Simulation summary

Within r2SCAN on HSE06 geometries, $\mathrm{Ti_{Zr}}$-$\mathrm{Va_{O}}$ in baddeleyite (ZrO$_{2}$) (charge +1, spin 1/2, on the O site with 3 Zr at a mean 2.09 Å, about C1 symmetry, nucleus: O with 1 Ti at 2.02 Å and 3 Zr at 2.15 to 2.27 Å, 2.02 Å from the atom with the most spin) is found to have a quadrupole coupling eQVzz/h of ¹⁷O of -0.84 MHz and a net spin on the atom (in its Voronoi cell) of 0.017 electrons.
Ga on Al's site next to interstitial H in θ-Al2O3 (C2/m) (charge 0, spin 1/2, on the Al site with 4 O at a mean 1.77 Å, about C1 symmetry, nucleus: O with 2 Al at 1.75 to 1.82 Å and 1 Ga at 1.83 Å, 2.52 Å from the atom with the most spin) was studied in r2SCAN on HSE06 geometries (remark: this charge is never the stable one), where its quadrupole coupling eQVzz/h of ¹⁷O equals 4.45 MHz and its net spin on the atom (in its Voronoi cell) equals 0.048 electrons.